Computed values

## La6NiOs2Br3 in No. 12
r2SCAN+rVV10 results
field gradient Vzz (Os): -16.3 ×10²¹ V/m²
field gradient's asymmetry (Os): 0.01

## Rb3K2IrO6 in C2/m
DFT-r2SCAN results
field gradient Vzz (Ir): -10.3 ×10²¹ V/m²
field gradient's asymmetry (Ir): 0.13

## Ca2IrSi2 in No. 12
DFT-r2SCAN results
field gradient Vzz (Ir): -12.2 ×10²¹ V/m²
field gradient's asymmetry (Ir): 0.42
quadrupole coupling size (Ir): 240 MHz
highest NQR line (Ir): 124 MHz

## Ni4Pt5 in I4/mmm
DFT-r2SCAN results
field gradient Vzz (Ni): 0.68 ×10²¹ V/m²
quadrupole coupling size (Ni): 2.66 MHz
highest NQR line (Ni): 1.53 MHz

## Ca6AuIn2 in No. 136
DFT-r2SCAN results
field gradient Vzz (Au): -7.92 ×10²¹ V/m²
field gradient's asymmetry (Au): 0.26
quadrupole coupling size (Au): 105 MHz
highest NQR line (Au): 53.0 MHz

## LiPuNS in No. 166
DFT-r2SCAN results
field gradient Vzz (Li): 0.064 ×10²¹ V/m²
field gradient's asymmetry (Li): 0.04
quadrupole coupling size (Li): 0.062 MHz
highest NQR line (Li): 0.031 MHz
field gradient Vzz (N): -0.62 ×10²¹ V/m²
field gradient's asymmetry (N): 0.33

## Hf2PtAu6 in No. 12
DFT-r2SCAN results
field gradient Vzz (Hf): 5.73 ×10²¹ V/m²
quadrupole coupling size (Hf): 467 MHz
highest NQR line (Hf): 98.4 MHz
field gradient Vzz (Pt): -17.2 ×10²¹ V/m²
field gradient's asymmetry (Pt): 0.27

## Tl3AuO6 in No. 2
DFT-r2SCAN results
field gradient Vzz (Au): 9.97 ×10²¹ V/m²
field gradient's asymmetry (Au): 0.53
quadrupole coupling size (Au): 132 MHz
highest NQR line (Au): 69.0 MHz

## Cu6AuSi2 in No. 12
DFT-r2SCAN results
field gradient Vzz (Au): -25.4 ×10²¹ V/m²
field gradient's asymmetry (Au): 0.66
quadrupole coupling size (Au): 336 MHz
highest NQR line (Au): 179 MHz

## La8CoNi2Rh in No. 10
DFT-r2SCAN results
field gradient Vzz (Co): -6.13 ×10²¹ V/m²
field gradient's asymmetry (Co): 0.83
quadrupole coupling size (Co): 62.2 MHz
highest NQR line (Co): 12.3 MHz
field gradient Vzz (Ni): -8.01 ×10²¹ V/m²
field gradient's asymmetry (Ni): 0.62

## BaAu4Si in No. 63
DFT-r2SCAN results
field gradient Vzz (Ba): -0.55 ×10²¹ V/m²
field gradient's asymmetry (Ba): 0.31
quadrupole coupling size (Ba): 3.13 MHz
highest NQR line (Ba): 1.59 MHz
field gradient's asymmetry (Si): 0.32

## Sc8Ru2Au in No. 44
DFT-r2SCAN results
field gradient Vzz (Au): -11.0 ×10²¹ V/m²
field gradient's asymmetry (Au): 0.17